DFT results

Task: estimate the r2SCAN result for Ga8Cu3Mo2 (space group I-43d).
Answer: elastic constant (C11) 168 GPa, elastic constant (C12) 91.0 GPa and elastic constant (C44) 82.1 GPa

Q: What does r2SCAN give for TmRu2 (space group P63/mmc)?
A: The elastic constant (C11) is 256 GPa, the elastic constant (C12) is 179 GPa, the elastic constant (C13) is 142 GPa, the elastic constant (C33) is 248 GPa and the elastic constant (C44) is 42.7 GPa.

Q: What does r2SCAN give for ZrPd6Zn5 (space group Cmmm)?
A: The elastic constant (C44) is 78.6 GPa, the elastic constant (C55) is 62.6 GPa and the elastic constant (C66) is 79.4 GPa.

Q: What does r2SCAN+rVV10 give for SnAg2BaSeS3 (space group P1)?
A: The elastic constant (C45) is 0.3 GPa, the elastic constant (C46) is -2.0 GPa and the elastic constant (C56) is 4.1 GPa.